Computed values

We ran transition-state theory on rev-vdW-DF2//r2SCAN+rVV10 (no better than guessing on published processes) on the initial uptake of Si2Cl6 after the inhibitor butanethiol (100 Pa; a layer with a one-molecule gap in each cell wherever it stays) on clean Cu(111) vs. SiOCH modelled as methylated a-SiO2 with 2.8 Si-CH3/nm² and 1.4 OH/nm² (partial pressure of the precursor: 10 Pa) (remark: this method missed its lab check on sticking probabilities; first steps on ideal surfaces, not a film's selectivity; one patch of a glass that a learned potential made; the limits are for a further step that takes 1 s or no time; the slab may have a lower form; this approach missed its lab check on selectivity) and found that its lower bound on the base-10 logarithm of the uptake rate on Cu(111) relative to SiOCH at 250 °C is -12.1 and its upper limit of log10 of the uptake rate on Cu(111) over that on SiOCH at 250 °C is -5.9.